Calculated properties

a-InGaZnO (In:Ga:Zn = 2:2:1), metal atom (of those within 4 Å) whose 1s level changes most at interstitial H (charge +1) by r²SCAN ΔSCF (remark: not checked against measurements; a learned potential made the glass; some sites include a lasting rearrangement of the glass) → Ga 2p ΔBE spread (1σ over the 11 selected sites that are Ga) 0.30 eV, In 3d ΔBE spread (1σ over the 11 selected sites that are In) 0.30 eV, Zn 2p ΔBE spread (1σ over the 10 selected sites that are Zn) 0.30 eV
a-InGaZnO (In:Ga:Zn = 1:3:6), metal with a share of the trapped electrons at interstitial H (charge -1; with two electrons trapped on metals) by r²SCAN ΔSCF (remark: not checked against measurements; a learned potential made the glass; some sites include a lasting rearrangement of the glass; most sites are probably less stable than at charge +1) → Ga 2p ΔBE spread (1σ over the 5 selected sites that are Ga) 0.08 eV